Calculated properties

The (110) face of Remeika phase La₃Ru₄Sn₁₃ (outermost layer half a layer of Ru₂Sn, subsurface 3 Sn) was studied in r²SCAN, where its workfunction equals 4.11 eV.
The (001) face of Cu₂MnAlSe₄ in I-4 (outermost layer half a layer of CuMn, subsurface 2 Se) was studied in r²SCAN, where its workfunction equals 5.45 eV.